First-principles data

cuspidine-type Nd$_4$Ga$_2$O$_9$ by DFT (r2SCAN) (remark: 4f moments left out) => magnetic moment 0.00 μB/atom